Computed values

At the r2SCAN shifted to the HSE06 gap level, yttrium magnesium tin oxide (Y<sub>2</sub>MgSnO<sub>6</sub>) [R3] shows an onset of direct absorption at 1 per μm of 5.59 eV, a computed onset above band gap of 0.16 eV, an onset of direct absorption at 10 per μm of 6.08 eV, a direct absorption at 589 nm of 0.00 per μm and an efficiency of an ideal solar cell 0.5 μm thick by direct absorption of 0.0 %.

At the r2SCAN shifted to the HSE06 gap level, Cu<sub>2</sub>(CH<sub>4</sub>N<sub>2</sub>S)(CN)<sub>2</sub> [P2<sub>1</sub>] shows an onset of direct absorption at 1 per μm of 3.61 eV, a computed onset above band gap of 0.42 eV, an onset of direct absorption at 10 per μm of 4.23 eV, a direct absorption at 589 nm of 0.00 per μm and an efficiency of an ideal solar cell 0.5 μm thick by direct absorption of 0.7 %.

According to r2SCAN shifted to the HSE06 gap, RbBrF<sub>2</sub> [R-3m] has an onset of direct absorption at 1 per μm of 6.90 eV, a computed onset above band gap of 2.29 eV, an onset of direct absorption at 10 per μm of 7.00 eV, a direct absorption at 589 nm of 0.00 per μm and an efficiency of an ideal solar cell 0.5 μm thick by direct absorption of 0.0 %.

At the r2SCAN shifted to the HSE06 gap level, RbPaGeO<sub>5</sub> [C2/c] shows an onset of direct absorption at 1 per μm of 5.59 eV, a computed onset above band gap of 0.37 eV, an onset of direct absorption at 10 per μm of 5.90 eV, a direct absorption at 589 nm of 0.00 per μm and an efficiency of an ideal solar cell 0.5 μm thick by direct absorption of 0.0 %.

At the r2SCAN shifted to the HSE06 gap level, samarium bismuth oxide (Sm<sub>3</sub>BiO<sub>7</sub>) [Cmcm] (remark: 4f levels left out) shows an onset of direct absorption at 1 per μm of 3.02 eV, a computed onset above band gap of 0.34 eV, an onset of direct absorption at 10 per μm of 3.71 eV, a direct absorption at 589 nm of 0.00 per μm and an efficiency of an ideal solar cell 0.5 μm thick by direct absorption of 3.8 %.

At the r2SCAN+rVV10 shifted to the HSE06 gap level, LaInS3 [P21/m] shows an onset of direct absorption at 1 per μm of 2.97 eV, a computed onset above band gap of 0.16 eV, an onset of direct absorption at 10 per μm of 3.42 eV, a direct absorption at 589 nm of 0.00 per μm and an efficiency of an ideal solar cell 0.5 μm thick by direct absorption of 4.5 %.

At the r2SCAN shifted to the HSE06 gap level, lithium lead magnesium oxide (Li<sub>2</sub>PbMg<sub>3</sub>O<sub>6</sub>) [C2/m] shows an onset of direct absorption at 1 per μm of 3.77 eV, a computed onset above band gap of 0.23 eV, an onset of direct absorption at 10 per μm of 4.14 eV, a direct absorption at 589 nm of 0.00 per μm and an efficiency of an ideal solar cell 0.5 μm thick by direct absorption of 0.3 %.

According to r2SCAN shifted to the HSE06 gap, LiAsF<sub>6</sub>·H<sub>2</sub>O [Imma] has an onset of direct absorption at 1 per μm of 7.28 eV, a computed onset above band gap of 0.18 eV, an onset of direct absorption at 10 per μm of 7.83 eV, a direct absorption at 589 nm of 0.00 per μm and an efficiency of an ideal solar cell 0.5 μm thick by direct absorption of 0.0 %.

At the r2SCAN+rVV10 shifted to the HSE06 gap level, C<sub>6</sub>H<sub>5</sub>N<sub>3</sub>OS [P2<sub>1</sub>] shows an onset of direct absorption at 1 per μm of 3.53 eV, a computed onset above band gap of 0.02 eV, an onset of direct absorption at 10 per μm of 3.53 eV, a direct absorption at 589 nm of 0.00 per μm and an efficiency of an ideal solar cell 0.5 μm thick by direct absorption of 1.2 %.

At the r2SCAN+U shifted to the HSE06 gap level, Ti(SO<sub>3</sub>)<sub>2</sub> [P2<sub>1</sub>/c] shows an onset of direct absorption at 1 per μm of 3.40 eV, a computed onset above band gap of 0.17 eV, an onset of direct absorption at 10 per μm of 3.51 eV, a direct absorption at 589 nm of 0.00 per μm and an efficiency of an ideal solar cell 0.5 μm thick by direct absorption of 1.7 %.

According to r2SCAN shifted to the HSE06 gap, lithium cadmium fluoride (LiCdF<sub>3</sub>) [P6<sub>3</sub>22] has an onset of direct absorption at 1 per μm of 6.81 eV, a computed onset above band gap of 0.83 eV, an onset of direct absorption at 10 per μm of 7.24 eV, a direct absorption at 589 nm of 0.00 per μm and an efficiency of an ideal solar cell 0.5 μm thick by direct absorption of 0.0 %.

At the r2SCAN shifted to the HSE06 gap level, calcium tantalum oxide (Ca<sub>5</sub>Ta<sub>4</sub>O<sub>15</sub>) [P-3c1] shows an onset of direct absorption at 1 per μm of 4.99 eV, a computed onset above band gap of 0.06 eV, an onset of direct absorption at 10 per μm of 5.67 eV, a direct absorption at 589 nm of 0.00 per μm and an efficiency of an ideal solar cell 0.5 μm thick by direct absorption of 0.0 %.

According to r2SCAN shifted to the HSE06 gap, Ca<sub>5</sub>V<sub>3</sub>O<sub>12</sub>F [P-1] has an onset of direct absorption at 1 per μm of 5.56 eV, a computed onset above band gap of 0.02 eV, an onset of direct absorption at 10 per μm of 5.64 eV, a direct absorption at 589 nm of 0.00 per μm and an efficiency of an ideal solar cell 0.5 μm thick by direct absorption of 0.0 %.

At the r2SCAN shifted to the HSE06 gap level, TlAc(SeO<sub>3</sub>)<sub>2</sub> [R-3] shows an onset of direct absorption at 1 per μm of 5.18 eV, a computed onset above band gap of 0.30 eV, an onset of direct absorption at 10 per μm of 5.32 eV, a direct absorption at 589 nm of 0.00 per μm and an efficiency of an ideal solar cell 0.5 μm thick by direct absorption of 0.0 %.

At the r2SCAN+rVV10 shifted to the HSE06 gap level, C<sub>29</sub>H<sub>20</sub>CoN<sub>2</sub>O<sub>3</sub>P [C2] shows an onset of direct absorption at 1 per μm of 4.69 eV, a computed onset above band gap of 0.16 eV, an onset of direct absorption at 10 per μm of 5.11 eV, a direct absorption at 589 nm of 0.00 per μm and an efficiency of an ideal solar cell 0.5 μm thick by direct absorption of 0.0 %.

At the r2SCAN shifted to the HSE06 gap level, Ba<sub>2</sub>HIO<sub>6</sub> [Cm] shows an onset of direct absorption at 1 per μm of 4.89 eV, a computed onset above band gap of 0.65 eV, an onset of direct absorption at 10 per μm of 5.53 eV, a direct absorption at 589 nm of 0.00 per μm and an efficiency of an ideal solar cell 0.5 μm thick by direct absorption of 0.0 %.

According to r2SCAN+U shifted to the HSE06 gap, CaCrF5 [Immm] has an onset of direct absorption at 1 per μm of 6.86 eV, a computed onset above band gap of 1.56 eV, an onset of direct absorption at 10 per μm of 6.92 eV, a direct absorption at 589 nm of 0.00 per μm and an efficiency of an ideal solar cell 0.5 μm thick by direct absorption of 0.0 %.

At the r2SCAN shifted to the HSE06 gap level, silver zinc fluoride (AgZnF<sub>3</sub>) [R-3] shows an onset of direct absorption at 1 per μm of 4.12 eV, a computed onset above band gap of 0.75 eV, an onset of direct absorption at 10 per μm of 6.39 eV, a direct absorption at 589 nm of 0.00 per μm and an efficiency of an ideal solar cell 0.5 μm thick by direct absorption of 0.2 %.

According to r2SCAN+rVV10 shifted to the HSE06 gap, lithium yttrium neptunium chloride (Li<sub>2</sub>YNpCl<sub>8</sub>) [P2/m] has an onset of direct absorption at 1 per μm of 3.45 eV, a computed onset above band gap of 0.28 eV, an onset of direct absorption at 10 per μm of 6.90 eV, a direct absorption at 589 nm of 0.00 per μm and an efficiency of an ideal solar cell 0.5 μm thick by direct absorption of 1.8 %.

At the r2SCAN+rVV10 shifted to the HSE06 gap level, sodium silver bromide (NaAg<sub>3</sub>Br<sub>4</sub>) [I-42m] shows an onset of direct absorption at 1 per μm of 3.00 eV, a computed onset above band gap of 0.03 eV, an onset of direct absorption at 10 per μm of 4.62 eV, a direct absorption at 589 nm of 0.00 per μm and an efficiency of an ideal solar cell 0.5 μm thick by direct absorption of 4.6 %.

At the r2SCAN+U shifted to the HSE06 gap level, lithium chromium vanadium oxide (Li<sub>3</sub>Cr<sub>2</sub>VO<sub>6</sub>) [C2/m] shows an onset of direct absorption at 1 per μm of 3.16 eV, a computed onset above band gap of 0.16 eV, an onset of direct absorption at 10 per μm of 3.16 eV, a direct absorption at 589 nm of 0.00 per μm and an efficiency of an ideal solar cell 0.5 μm thick by direct absorption of 2.4 %.

At the r2SCAN+rVV10 shifted to the HSE06 gap level, LuBr3 [C2/m] shows an onset of direct absorption at 1 per μm of 5.46 eV, a computed onset above band gap of 0.42 eV, an onset of direct absorption at 10 per μm of 5.69 eV, a direct absorption at 589 nm of 0.00 per μm and an efficiency of an ideal solar cell 0.5 μm thick by direct absorption of 0.0 %.

According to r2SCAN shifted to the HSE06 gap, Na<sub>2</sub>Al<sub>2</sub>O(BO<sub>3</sub>)<sub>2</sub> [Cc] has an onset of direct absorption at 1 per μm of 7.09 eV, a computed onset above band gap of 0.74 eV, an onset of direct absorption at 10 per μm of 7.95 eV, a direct absorption at 589 nm of 0.00 per μm and an efficiency of an ideal solar cell 0.5 μm thick by direct absorption of 0.0 %.

At the r2SCAN+rVV10 shifted to the HSE06 gap level, CdGe<sub>5</sub>Br<sub>12</sub> [C2/m] shows an onset of direct absorption at 1 per μm of 3.39 eV, a computed onset above band gap of 0.34 eV, an onset of direct absorption at 10 per μm of 3.79 eV, a direct absorption at 589 nm of 0.00 per μm and an efficiency of an ideal solar cell 0.5 μm thick by direct absorption of 2.4 %.